* TlBiCl6 [P312]: HSE06+D3 density 4.169 g/cm^3, mean nearest-neighbour (NN) spacing 2.617 Å, length of lattice vector a 6.814 Å, c-axis length 6.201 Å, average nearest-neighbor distance at the 6-coordinate Tl site 2.603 Å
* ZrCu$_2$Ga [No. 225]: PET-OMAD-S (machine-learned potential) (remark: without LO-TO splitting) highest optical phonon frequency at Γ 212 cm^-1
* HfZrCr3Mo [R3m]: r2SCAN density of states N(E) averaged over approximately E$_F$ ± 0.4 eV 0.686 states/eV per atom, frequency of the highest optical mode at Γ in the computed cell 342.5 cm^-1, alloy formation enthalpy from the F-43m parent compounds HfZrCr$_4$ and HfZrMo$_4$ 17.51 meV atom⁻¹
* VPd [No. 123]: LDA formation energy -0.23 eV per atom